{"formula": "ZnCuAl4O8", "sg": "F-43m", "xc": "AM05", "remark": "doubtful: it includes the strain energy of another functional's geometry", "E_mix (ref. ZnAl2O4 and CuAl2O4, both Fd-3m) [meV per atom]": 2.380}